When LaAl2B [P6222] is calculated with SevenNet-l3i5 (machine-learned potential), the ΔH_f is -0.23 eV per atom.

In the lab, SnSe (Pnma) shows a formation enthalpy of -21.7 kcal/mol (298 K, hot-zone calorimetry). When SnSe [Pm-3m] is calculated with DFT-PBEsol, the ΔH_f is -0.24 eV per atom.

We ran DFT-PBE on ordered Ga1.5Al0.5NP [Cm, No. 8] (remark: doubtful: it includes the strain energy of another functional's geometry) and found that its ΔH_f is -0.39 eV per atom.

We ran PBE+U on Mg5Tb5Gd4Au4 [P4/mmm, No. 123] and found that its ΔH_f is -0.44 eV per atom.

We ran DFT-PBE on SiMoN2 [R-3m, No. 166] (remark: doubtful: it includes the strain energy of another functional's geometry) and found that its ΔH_f is -0.30 eV per atom.

When In7Ga [Cmmm] is calculated with PET-OMat-S (machine-learned potential), the ΔH_f is 0.01 eV per atom.

We ran DFT-r2SCAN on PbAl2SnO6 [R32, No. 155] (remark: doubtful: it includes the strain energy of another functional's geometry) and found that its ΔH_f is -2.27 eV per atom.

We ran PBE+D3(BJ) on TaWSe2Te2 [P3m1, No. 156] and found that its ΔH_f is -0.40 eV per atom.